DFT results

Formula  Space group  Case  Theory  Remark  Valence band maximum below the vacuum level [eV]  expt.
Sr2ZnAsP  Cmc21, no. 36  (130) surface, top layer Sr, then Zn, from the bulk band edges  DFT-HSE06  -  3.09  -
ordered Mg0.5Hg0.25Cd0.25Se  I-42m, no. 121  (101) surface, top layer half a plane of Se, then Hg, from the bulk band edges  DFT-HSE06  -  6.92  -
ZnO  P63mc  (10-10) surface, ending in ZnO over ZnO, from the bulk band edges  DFT-HSE06  -  6.91  ZnO (zincite, P63mc): ionisation energy 7.8 eV (film, nanostructure, nanocrystalline coating, surface not cleaned in vacuum, XPS valence band edge)
HfVF6  C2/m, no. 12  (100) surface, top layer half a plane of F, then 2 F and HfV, from the bulk band edges  r2SCAN+U  -  5.32  -
ordered BaSe0.5S0.5  R-3m, no. 166  (21-34) surface, top layer Ba2SeS, then Ba2SeS, from the bulk band edges  DFT-HSE06  -  4.92  -
TlCdBr3  Pnma  (102) surface, ending in Tl over Br, from the bulk band edges  r2SCAN+rVV10  -  6.25  -
ScCrF6  Fm-3m, no. 225  (110) surface, top layer half a plane of F, then ScCrF2, from the bulk band edges  r2SCAN+U  -  9.32  -
SrTa2V2O11  Cm, no. 8  (001) surface, top layer half a plane of SrO2, then V and 2 O, from the bulk band edges  DFT-r2SCAN  -  6.20  -
NaPrTe2  Fd-3m, no. 227  (100) surface, top layer NaPrTe2, then NaPrTe2, from the bulk band edges  r2SCAN+rVV10  4f levels left out  5.00  -
ordered BeSnAs1.5P0.5  C2, no. 5  (001) surface, top layer Sn, then As, from the bulk band edges  DFT-r2SCAN  -  5.00  -
CsCrP2O7  P21/c, no. 14  (001) surface, top layer O, then O and Cs, from the bulk band edges  r2SCAN+U  -  6.85  -
chalcopyrite AgAlS2  -  (110) surface, top layer S, then AgAl, from the bulk band edges  DFT-r2SCAN  -  6.39  -
La10S19  P42/n  (101) surface, ending in half a plane of S over LaS, from the bulk band edges  DFT-HSE06  -  5.27  -
ordered AgIn0.5Al0.5Te2  I-4, no. 82  (001) surface, top layer half a plane of AgIn, then 2 Te, from the bulk band edges  DFT-HSE06  -  5.90  -
Li3PS4  Pmn21, no. 31  (100) surface, top layer Li, then S, from the bulk band edges  DFT-r2SCAN  -  5.50  -
Ba4TiRu3O12  R-3m, no. 166  (01-12) surface, top layer BaO, then BaO2, from the bulk band edges  DFT-r2SCAN  -  2.87  -
ordered Mg0.25Hg0.25Zn0.5Se  I-42m, no. 121  (102) surface, top layer MgHgZn2Se4, then MgHgZn2Se4, from the bulk band edges  r2SCAN+rVV10  -  5.97  -
NaAu(CN3S2)2·3H2O  P-1  (010) surface, ending in N over N and NH, from the bulk band edges  DFT-HSE06  -  6.53  -
Ba3Gd4O9  R32, no. 155  (10-11) surface, top layer O, then BaO, from the bulk band edges  DFT-r2SCAN  -  4.45  -
Sr2Cu3O4Cl2  I4/mmm, no. 139  (112) surface, top layer Sr, then CuO2Cl2, from the bulk band edges  DFT-HSE06  -  4.32  -
Sc2Se3  C2/c, no. 15  (10-1) surface, top layer Sc2Se3, then Sc2Se3, from the bulk band edges  DFT-r2SCAN  -  5.49  -
Cs2KTiF6  Immm, no. 71  (011) surface, top layer half a plane of K, then Cs, from the bulk band edges  r2SCAN+U  The ionisation energy lies outside the usual range, so it may be wrong  1.70  -
CuNbO3  C2/m  (110) surface, ending in O over O and NbO, from the bulk band edges  DFT-r2SCAN  -  6.29  -
Li4NpO5  I4/m  (101) surface, ending in O over Li, O and Np, from the bulk band edges  DFT-HSE06  -  6.56  -
SrRuO3  Cm, no. 8  (100) surface, top layer Ru, then Sr, from the bulk band edges  DFT-r2SCAN  -  3.87  -
cubic K2MnF6  -  (110) surface, top layer 2 F, then K2MnF2, from the bulk band edges  r2SCAN+U  -  9.06  -
BeAlSiO4(OH)  P21/c  (001) surface, ending in H over O, from the bulk band edges  DFT-r2SCAN  -  8.03  -
KErW2O8  C2/c  (110) surface, ending in O over 2 O, from the bulk band edges  DFT-HSE06  4f levels left out  8.04  -
TiSnO4  I41md  (110) surface, ending in 2 O over TiSn, from the bulk band edges  DFT-r2SCAN  -  7.88  -
BaBi2F8  C2/m, no. 12  (110) surface, top layer F, then BiF, from the bulk band edges  DFT-r2SCAN  -  7.04  -
CuPN2  I-42d  (101) surface, ending in half a plane of Cu over N, from the bulk band edges  DFT-HSE06  -  6.40  -
ordered Hg0.5Cd0.5Se  Cm, no. 8  (010) surface, top layer HgCdSe2, then HgCdSe2, from the bulk band edges  DFT-HSE06  -  5.97  -